DFT results

* GeSi<sub>7</sub> [P-43m]: GFN1-xTB (tight binding) frequency of the lowest Γ-point optical mode (negative values denote imaginary frequencies) 99.13 cm-1
* SnSiGe<sub>2</sub> [P-4m2], ε_[001] = +3.6%, uniaxial: GFN1-xTB (tight binding) frequency of the lowest Γ-point optical mode (negative values denote imaginary frequencies) 31.88 cm-1
* Ir-Al compound IrAl<sub>2</sub> [P4/mmm], ε_[110] = +1%, uniaxial: GGA-PBEsol frequency of the lowest Γ-point optical mode (negative values denote imaginary frequencies) 186.0 cm-1
* SnSSe [P2/m], ε_[001] = +2%, uniaxial: PBE+D3 frequency of the lowest Γ-point optical mode (negative values denote imaginary frequencies) 64.43 cm-1
* bismuth sulfide Bi<sub>2</sub>S<sub>3</sub> [R-3m], +0.75% (0001) biaxial strain: PET-MAD-S 1.6+D3(BJ) (machine-learned potential) frequency of the lowest Γ-point optical mode (negative values denote imaginary frequencies) 40.51 cm-1
* MoSiC<sub>2</sub> [P-4m2]: PET-MAD-S 1.6 (machine-learned potential) frequency of the lowest Γ-point optical mode (negative values denote imaginary frequencies) 215.6 cm-1
* Cu2MnN2 [P-3m1]: GGA-PBEsol frequency of the lowest Γ-point optical mode (negative values denote imaginary frequencies) 47.69 cm-1
* Pt<sub>2</sub>GeNi [Pmn2<sub>1</sub>]: PET-OMat-S (machine-learned potential) frequency of the lowest Γ-point optical mode (negative values denote imaginary frequencies) 59.64 cm-1